DFT results

According to r2SCAN, the (110) surface of FeAl6 (Cmcm) (ending in Al over 2 Al) has a WF of 4.3 eV.
According to r2SCAN, the (10-10) facet of Zr2NiP2 (#194) (P (out of Zr2P) termination above 2 Zr (out of Zr2P) and Ni2P2) has an outward displacement of the outermost P atoms relative to the slab centre of -0.11 Å.
At the HSE06 level, the (010) surface of RbV3O8 (P21/m) (ending in O (out of VO) over V (out of VO), O, O, RbVO2, O, O and VO, from the bulk band edges) shows an EA of 5.2 eV.
At the r²SCAN with HSE06 band edges level, P substituting for S (P_S) in Na2Cu4S3 (#12) (lattice site 4i, frac. coords [0.03, 0, 0.77]) shows a number of unpaired spins in charge state 0 of 1 and a number of unpaired spins in charge state -1 of 0.00.
According to r²SCAN with HSE06 band edges, a Si vacancy (V_Si) in CdSiAsP (#24) (remark: further charges may be stable) has an emission bandwidth at 300 K for hole capture by a center of charge -3 of 0.28 eV.
At the r2SCAN level, the (1 0 -1) facet of Ag3F8 (#14) (AgF3 termination above a half layer of F and Ag) shows an outward displacement of the outermost Ag atoms relative to the slab centre of -0.06 Å.
According to r2SCAN, the (1 0 1) facet of ZnIn2SnP4 (#121) (a half layer of Zn termination above P) has an outward displacement of the outermost Zn atoms relative to the slab centre of -0.93 Å.
According to r2SCAN, the (1 1 0) facet of Cs2RbBiF6 (#225) (2 F termination above Cs2RbBiF2, from the bulk band edges) has an ionization potential of 5.7 eV.
According to HSE06, Se vacancy in CdGaSbSe (R3m) has a transition level (2+/0) above E_v of 0.24 eV and a transition level (2+/0) below E_c of 0.73 eV.
At the r²SCAN+rVV10 level, the (0 0 1) facet of Ag2CdSiTe2Se2 (#5) (a half layer of Cd termination above Te, from the bulk band edges) shows an ionization potential of 5.4 eV.
According to HSE06, Zn vacancy in Ca3Cu2Zn2As4 (P-3m1) has an acceptor ionization energy (0/-) of 0.00 eV, an acceptor level (0/-) below E_c of 0.67 eV, a double acceptor level (-/2-) above E_v of 0.04 eV and a double acceptor level (-/2-) below E_c of 0.63 eV.
At the r²SCAN+rVV10 level, EuCl2·2H2O (#15) shows a μ_0M_s of 0.70 T.